DFT results

formula	symmetry	functional	remark	ΔE_mix vs. Pmc21 In2AsSb and Pmc21 In2NSb [meV atom⁻¹]
monoclinic In4AsNSb2	Pm, monoclinic	LAK	doubtful: it includes the strain energy of another functional's geometry	48.97